DFT results

tetragonal Al4CuPtNa2Ge2 (I4/mmm)
functional: r²SCAN, at 300 K with vibrations
volume at 300 K with vibrations by r2SCAN: 18.29 Å³ per atom

CaLaPd6 (P4/mmm), interstitial C
functional: BEEF-vdW
remark: in a cell of 32 atoms
binding energy of one added C atom: 0.03 eV
volume that one added C atom takes up: 2.2 Å³

triclinic Mn3H13P7O17 (P1)
functional: r²SCAN+U+rVV10
formation energy: -1.5 eV/atom

tetragonal Zr4HfN4 (I4/m)
functional: r²SCAN
volume: 13 Å³/atom

DyTiFe11 (Imm2)
functional: r²SCAN
remark: 4f moments left out
largest atomic moment: 2.90 μB
magnetisation: 1.71 T
size of the spin polarisation at Fermi level: 46 %
measured: DyTiFe11 (phase not stated): saturation moment per atom = 0.7 μB (4.2 K)

monoclinic Pr3CBr5 (C2/m)
functional: HSE
remark: 4f levels left out
calculated least direct gap: 2.80 eV
calculated band gap with spin-orbit coupling: 2.80 eV

KZn6S6Cl (Pmn21)
functional: r²SCAN+rVV10
volume: 21 Å³/atom

AgReO3 (F-43m)
functional: r²SCAN
volume: 14 Å³/atom

V2O5 (P-4m2)
functional: r²SCAN+U
bulk modulus: 71 GPa
measured: V2O5 (Pmmn): bulk modulus = 50 GPa

monoclinic Mn2ZrF8·6H2O (C2/c)
functional: r²SCAN+U+rVV10
calculated least direct gap: 4.23 eV

orthorhombic aluminium antimonate (AlSbO4) (Pna2_1)
functional: r²SCAN+rVV10
formation energy: -2.4 eV/atom

trigonal SrNa2O2 (P-3m1)
functional: r²SCAN+rVV10
bulk modulus: 71 GPa